Computed values

Q: What does r2SCAN meta-GGA give for Nb<sub>6</sub>NiSn<sub>2</sub> intermetallic [P-62m, #189]?
A: The DOS at the Fermi level is 0.59 per eV per atom.

Task: estimate the r2SCAN meta-GGA result for manganese germanide (Mn<sub>3</sub>Ge<sub>2</sub>) [R-3m, #166].
Answer: DOS at the Fermi level 0.41 per eV per atom